[r2SCAN with HSE06 band edges] a-Al₂O₃ covered by Cd₃Ga (remark: a learned potential made the glass; doubtful): hole barrier height = 4.523 eV
[r2SCAN with HSE06 band edges] a-HfO₂ covered by crystalline Ta₃ScN₄, with 7 O/nm² at the interface (remark: a learned potential made the glass; doubtful): hole barrier height = 3.315 eV
[r2SCAN with HSE06 band edges] a-Al₂O₃ covered by crystalline NbTaC₂ (remark: a learned potential made the glass; doubtful): hole barrier height = 4.309 eV
[r2SCAN with HSE06 band edges] a-HfSiO₄ covered by crystalline Al₃Nb, with 2 O/nm² at the interface (remark: a learned potential made the glass; doubtful): hole barrier height = 4.923 eV